Simulation summary

| Crystal | System | Functional | Remark | Result |
|---|---|---|---|---|
| a-HfO2 with an OH site density of 6.7 sites/nm² | reaction Hf(NMe2)4 → HfC8H24N4(H)* (in which the surface's O-H bond parts, with what it took from the surface in brackets; Hf(NMe2)4 = tetrakis(dimethylamido)hafnium) at a full inhibitor layer of methoxytrimethylsilane (bound by SiMe3(OMe) + H* → SiC3H9* + CH4O; 2.5 per nm²), 1.19 nm² cell, gas at 10 Pa | transition-state theory on ωB97M-V//r²SCAN+rVV10 | not checked against measurements; an unconfirmed saddle; one patch of a glass that a learned potential made; with estimated vibrations | Ea(from adsorbed state, 250 °C) in the Arrhenius rate law 0.35 eV; log10 of the surface reaction rate constant relative to the adsorbed state, k in s⁻¹, T = 250 °C 7.8; log10 of the one-way (forward) rate per site in s⁻¹ at 250 °C, with no reverse reaction -0.8 |
| a-SiO2 with an OH site density of 4.1 sites/nm² | reaction O-H* + HfCp(NMe2)3 → O-Hf(C5H5)(NMe2)2* + HNMe2 (HfCp(NMe2)3 = (cyclopentadienyl)tris(dimethylamido)hafnium) at a full inhibitor layer of methanesulfonic acid (bound by MeSO3H + OH* → CH3SO3* + H2O; 3.4 per nm²), less one molecule per cell,, 1.45 nm² cell, gas at 10 Pa | transition-state theory on optB88-vdW//r²SCAN+rVV10 | not checked against measurements; an unconfirmed saddle; one patch of a glass that a learned potential made; the slab has a lower form; with estimated vibrations | Ea(from adsorbed state, 250 °C) in the Arrhenius rate law 0.50 eV; log10 of the surface reaction rate constant relative to the adsorbed state, k in s⁻¹, T = 250 °C 4.5; log10 of the reaction probability per impingement at T = 250 °C -5.6 |